First-principles data

Q: What does r2SCAN give for triclinic Cd4Ag7NaGe4S16 (P1)?
A: The net spin moment is 0.00 Bohr magnetons per atom.

Task: estimate the r2SCANh result for orthorhombic ordered Mg0.9375Cd0.0625Se0.5S0.5 (Fmm2).
Answer: net spin moment 0.00 Bohr magnetons per atom

Q: What does r2SCANh give for monoclinic Bi8Al15RhAs8 (C2)?
A: The net spin moment is 0.00 Bohr magnetons per atom.

Q: What does r2SCAN+rVV10 give for orthorhombic Zn2Pd2Ba (Fddd)?
A: The net spin moment is 0.00 Bohr magnetons per atom.